First-principles data

Within PBEsol, C$_3$Mo$_2$W (010) in No. 8 (7.2 Å film) is found to have a near-Fermi-level density of states (DOS, window half-width ≈ 0.2 eV) of 0.447 states/eV per atom.
Within LDA, MoSeTe in No. 186 is found to have an electron band mass of 0.53 m_e.